DFT results

HISS run on tetragonal Sr2ZnGe2OSe6 (space group No. 113) finished: HISS-predicted energy gap = 2.89 eV, calculated HISS minimum direct gap minus fundamental gap = 0.09 eV
HISS run on stannite CuZn2GaSe4 (space group I-42m) finished: HISS-predicted energy gap = 2.33 eV, calculated HISS minimum direct gap minus fundamental gap = 0.00 eV
HISS run on tetragonal BaBr2·2H2O (space group No. 129) finished: HISS-predicted energy gap = 5.65 eV, calculated HISS minimum direct gap minus fundamental gap = 0.13 eV
HISS run on cubic Cs2ThI6 (space group No. 225) finished: HISS-predicted energy gap = 4.11 eV, calculated HISS minimum direct gap minus fundamental gap = 0.00 eV